Simulation summary

Cu3PSe4 (P-43m) by r²SCAN → colour CIELAB (L*) 66, colour CIELAB (a*) 0.00, colour CIELAB (b*) 2, colour CIELAB (C*) 2